With r²SCAN+SOC, we obtain for Al substituting for W in W in Im-3m (1 in 32) a substitution energy E_sub of -0.01 eV.
With BEEF-vdW, we obtain for a La-on-Ba substitution (La_Ba) in BaCoSO in P21/m (1 out of 8) (remark: doubtful: it includes the strain energy of another functional's geometry) a substitution energy E_sub of -0.43 eV.
Calculations on a Mg-on-Ag substitution (Mg_Ag) in IrAgCu6 in P4/mmm (1 out of 4) with r²SCAN+SOC yield a substitution energy E_sub of -0.48 eV.
Calculations on a Ca-on-Na substitution (Ca_Na) in Rb2Na2ThO4 in C2/m (1 out of 6) with PBEsol yield a substitution energy E_sub of -1.43 eV.
Calculations on an Ag-on-Cu substitution (Ag_Cu) in CuTi2Te4 in I41/amd (1 out of 4) with r2SCAN yield a substitution energy E_sub of 0.27 eV.
With LDA, we obtain for Ir substituting for Mo (site 1 of 2) in β′-MoO3 in P21/c (1 in 8) (remark: doubtful: it includes the strain energy of another functional's geometry) a substitution energy E_sub of 6.70 eV.
Calculations on a Lu-on-Sc substitution (Lu_Sc) (site 1 of 2) in cubic scandium(III) oxide in Ia-3 (1 out of 16) with HSE06 yield a substitution energy E_sub of 0.36 eV.
With HSE06, we obtain for a Pb-on-Sn substitution (Pb_Sn) in FrSnTe3 in P-1 (1 out of 6) (remark: doubtful: it includes the strain energy of another functional's geometry) a substitution energy E_sub of 0.48 eV.
Calculations on a Ge-on-Si substitution (Ge_Si) (site 1 of 2) in NbTi2Si2C5 in P3m1 (1 out of 8) with r2SCAN yield a substitution energy E_sub of 1.18 eV.
Calculations on a Se-on-S substitution (Se_S) in V2CS in R-3m (1 out of 7) with TM (remark: doubtful: it includes the strain energy of another functional's geometry) yield a substitution energy E_sub of 0.77 eV.
With vdW-DF-cx, we obtain for Cs substituting for Sr in SrAgP in P63/mmc (1 in 18) (remark: doubtful: it includes the strain energy of another functional's geometry) a substitution energy E_sub of 2.09 eV.
Calculations on Al substituting for B in RuB2 in Pmmn (1 in 16) with r2SCAN yield a substitution energy E_sub of 1.87 eV.
With HSE06, we obtain for a vanadium-on-Nb substitution (site 2 of 2) in Ta2Nb2TiC5 in R3m (1 out of 8) a substitution energy E_sub of 0.71 eV.
With r2SCAN, we obtain for Ag substituting for Pt in Rh2Pt in P-3m1 (1 in 9) a substitution energy E_sub of 0.81 eV.
With r²SCAN+SOC, we obtain for a S-on-N substitution (S_N) (next to 1 Nb, 1 Ta and 4 Ti) in ordered TiTa0.5Nb0.5N2 in I4/mmm (1 out of 20) (remark: doubtful: it includes the strain energy of another functional's geometry) a substitution energy E_sub of 2.33 eV.
With r²SCAN+D3(BJ), we obtain for a P-on-S substitution (P_S) (next to 2 Ac, 1 La and 3 Rb) in Rb2AcLaS4 in P2/m (1 out of 16) a substitution energy E_sub of 3.63 eV.